Computed values

vdW-DF-cx gives monoclinic Sr3Pt7Au2 in C2/m a density of electronic states g(E) within roughly 0.4 eV on either side of the Fermi level of 0.516 states/eV per atom.